formula  space group  functional  elastic constant C44 [GPa]  ν_H  v_L (polycrystal) [km s⁻¹]  transverse elastic wave velocity in the polycrystal [km s⁻¹]  Debye temperature from elastic wave velocities [K]
CaMgLa2  P4mm  MACE-MPA-0 (machine-learned potential)  26.23  0.212  3.477  2.101  211.6